Simulation summary

| Crystal | Functional | Remark | ΔH_rxn(298 K) [eV] |
|---|---|---|---|
| reaction 2 MoOF4(g) + 6 HI(g) → Mo(s) + MoO2F2(g) + 3 I2(g) + 6 HF(g) | CCSD(T) with measured sublimation enthalpies | - | 0.46 |
| the reaction Ru(CH3)Cp(CO)2(g) + 14 N2O(g) → Ru(s) + 8 CO2(g) + 4 H2(g) + 14 N2(g) | ωB97M(2) with measured sublimation enthalpies | the same calculation in ωB97M-V missed its lab check | -42.08 |